Simulation summary

Lu<sub>2</sub>O<sub>2</sub>Se [P-3m1] / HSE06 / calculated lowest direct bandgap: 3.08 eV / density ρ: 9.37 g cm⁻³
ordered YOI<sub>0.5</sub>Br<sub>0.5</sub> [R3m] / HSE06 / calculated lowest direct bandgap: 3.44 eV
Na2SO4 [I-42m] / r2SCAN / calculated lowest direct bandgap: 5.76 eV
CuSbCl4 [I41/a] / HSE06 / calculated lowest direct bandgap: 2.58 eV